First-principles data

Crystal	Symmetry	System	Functional	Remark	Result	expt.
chromium vanadium phosphide (CrV$_{3}$P$_{4}$)	Pm, No. 6	biaxial ε$_{∥}$ = -1%, (001) plane	r²SCAN	-	longest distance from P to its first shell of neighbours 2.728 Å; strain normal to the (001) plane 0.633 %	-
Sn$_{2}$Pb$_{5}$Se$_{2}$Te$_{5}$	R3m, No. 160	at 1 GPa	PBEsol	-	volume 31 Å³ per atom	-
intermetallic LaGa	Pm$\bar{3}$m, No. 221	-	r²SCAN	-	volume 27 Å³ per atom	-
cobalt iron silicide (Co$_{2}$FeSi)	P4$_{2}$/mmc, No. 131	-	LDA	-	magnetic moment 1.2 μB per atom	Co2FeSi (L2_1, Fm-3m): saturation moment per atom 1.5 μB (ordered bulk samples)
ReSTe	Cm, No. 8	-	rVV10	-	formation energy -0.1 eV per atom	-
intermetallic Zr$_{3}$W$_{2}$	I4/mmm, No. 139	uniaxially strained by -0.8% along [001]	PBEsol	-	density of states within about 0.2 eV of the Fermi level 1.484 states/eV per atom; energy relative to the unstrained cell 0.505 meV/atom; uniaxial stress, positive in tension -0.784 GPa	-
Y$_{6}$AsP$_{4}$Bi	C2/m, No. 12	uniaxially strained by +0.8% along [001]	r²SCAN	-	volume 25 Å³ per atom	-
IrNi3Ge2Si2	Pm	-	r²SCAN	-	density of states within about 0.2 eV of the Fermi level 0.269 states/eV per atom	-
indium aluminum arsenide (InAl$_{7}$As$_{8}$)	Pmm2, No. 25	-	PBEsol+D3(BJ)	doubtful: it includes the strain energy of another functional's geometry	formation energy -0.3 eV per atom	-
CdClI	P2$_{1}$/m, No. 11	under uniaxial strain of +3.6% in the [001] direction, other dimensions fixed	r2SCAN+D3(BJ)	-	electron effective mass 0.33 electron masses	-
chromium silver phosphide (CrAg$_{5}$P)	P4/mmm, No. 123	-	PBEsol	not the ground state; doubtful	magnetocrystalline anisotropy (positive for an easy axis) -0.010 meV/atom; magnetocrystalline anisotropy per volume (positive for an easy axis) -0.090 MJ/m³	-
Ta2CoIrGe2	Pmc21	+2.4% biaxial strain in the (100) plane, other dimensions held	r2SCAN-L	doubtful: the average over energy may be far from the value at the Fermi level itself, and can even change the other way	density of states within about 0.4 eV of the Fermi level 0.459 states/eV per atom	-